Calculated properties

Crystal	Symmetry	Method	Result
ScMo₂	P6₃/mmc	r2SCAN	resistivity times mean free path along worst axis 17.7 ×10⁻¹⁶ Ω m²
ErZnSn₂	P4/nmm	r2SCAN	resistivity times mean free path along worst axis 22.3 ×10⁻¹⁶ Ω m²
Pb₂ZnCoO₆	R3	r²SCAN+U	resistivity times mean free path along worst axis 748 ×10⁻¹⁶ Ω m²
YMoFe11	Imm2	r2SCAN	resistivity times mean free path along worst axis 23.0 ×10⁻¹⁶ Ω m²; spin polarisation of current 21 %
Ca₂Zn₃Ge	Fmmm	r2SCAN	resistivity times mean free path along worst axis 26.7 ×10⁻¹⁶ Ω m²
PtBi₂Te	Pnma	r²SCAN+rVV10	resistivity times mean free path along worst axis 42.1 ×10⁻¹⁶ Ω m²
MgPd₁₄Sn	P4/mmm	r2SCAN	resistivity times mean free path along worst axis 11.9 ×10⁻¹⁶ Ω m²
Mg₂HfZn₆	Immm	r2SCAN	resistivity times mean free path along worst axis 17.5 ×10⁻¹⁶ Ω m²
CaAuIn	P6̄2m	r2SCAN	resistivity times mean free path along worst axis 19.1 ×10⁻¹⁶ Ω m²
Zr₂Re	P4₂/mnm	r2SCAN	resistivity times mean free path along worst axis 25.4 ×10⁻¹⁶ Ω m²
La₃Ag₄In₇	C2/m	r2SCAN	resistivity times mean free path along worst axis 42.0 ×10⁻¹⁶ Ω m²
Mg2AgAl	Cmcm	r2SCAN	resistivity times mean free path along worst axis 20.4 ×10⁻¹⁶ Ω m²